- Cu3In2GaTe6 (Cm): DFT (PBEsol) ΔEf -0.18 eV/atom
- HfScZnGa (F-43m): PET-OMAD-S (machine-learned potential) ΔEf -0.42 eV/atom
- Hg2Mg2TeSe3 (No. 8): hybrid DFT (HSE06) mean nearest-neighbour (NN) distance of selenium for a coordination number of 4 2.642 Å, mean nearest-neighbour (NN) distance of tellurium for a coordination number of 4 2.783 Å
- Ba2CuAg (R3m): DFT (LDA) DOS near EF (about ±0.2 eV) 0.649 states/eV per atom, avg. Fermi velocity vF 3.841 10⁵ m/s
- L21 AlCo2Ti, +3.6% biaxial strain in the (001) plane: PBEsol+DMFT maximum dynamically screened moment of a d shell in the paramagnetic state 0.372 μB, max. instantaneous d moment 1.585 μB, quasiparticle mass enhancement 1.761
- CsInTe (P3m1): MS2 V/N 43.9 A^3/atom
- SnTe2 (No. 139): rVV10 lattice constant a 4.457 Å, c-axis length 20.15 Å, crystallographic density Dx 6.205 g/cc, mean nearest-neighbour distance 3.084 Å
- Ru6ZnSi (P4/mmm): hybrid DFT (HSE06) calculated energy gap 0.00 eV
- Pd9VTa2 (No. 164): SevenNet-0 (machine-learned potential) V/N 15.4 A^3/atom
- Sn2Ti6O (No. 164): MACE-MPA-0 (machine-learned potential) frequency of the lowest Γ-point optical mode (negative values denote imaginary frequencies) 99.42 cm⁻¹
- Ca3AlGa2Si2TaO14 (No. 5): SevenNet-0 (machine-learned potential) V/N 12.6 A^3/atom
- MoAl2SrBa2O9 (No. 164): r2SCAN+D3(BJ)-ATM V/N 11.9 A^3/atom
- Co3NiRu2Ta2 (No. 12): DFT (PBEsol) ρ(300 K) 21.3 μΩ·cm
- CuFr5O2Se (No. 123), on the lattice of Fr5CuO2Po: N12-SX calculated energy gap 1.48 eV
- Au2MgCa (No. 123), +2.4% shear strain between [100] and [001]: PET-MAD-S 1.6 (machine-learned potential) (remark: without LO-TO splitting) maximum zone-center phonon frequency (no LO-TO splitting) 243 cm⁻¹
- Cs2SrMnBr6 (Fm-3m): hybrid DFT (HSE06) lattice constant a 11.39 Å, crystallographic density Dx 3.988 g/cc, mean nearest-neighbour distance 2.994 Å, mean nearest-neighbour (NN) distance of bromine for a coordination number of 2 2.848 Å
- ZnAsS3 (C2/m): HSE06+D3(BJ) CBM effective mass 0.50 m_e
- NiFe2Mn (No. 139), +1% biaxial strain in the (001) plane: MEAM (force field) (remark: without LO-TO splitting) maximum zone-center phonon frequency (no LO-TO splitting) 241 cm⁻¹
- SnNiO3 (No. 148), -2.25% uniaxial strain along [11-20], other dimensions held: DFT (PBEsol) (remark: without LO-TO splitting) maximum zone-center phonon frequency (no LO-TO splitting) 609 cm⁻¹
- high-temperature BaGeO3: DFT (PBEsol) ΔEf -2.35 eV/atom
- double perovskite NbAlSr2O6: r2SCAN+rVV10 ΔEf -3.37 eV/atom
- ZnSiGeO5 (No. 15): DFT (LDA) calculated energy gap 2.47 eV
- CrLi2OCl5 (No. 8): vdW-DF-cx (remark: doubtful) CBM effective mass 4.98 m_e
- ordered SrS0.2Se0.8 (No. 139): DFT (PBEsol) direction-averaged hole mass mh (harmonic mean) 0.425 m_e, Hill shear modulus 30.17 GPa, Young's modulus E in the Hill approximation 74.47 GPa, C11 84.61 GPa, C12 39.99 GPa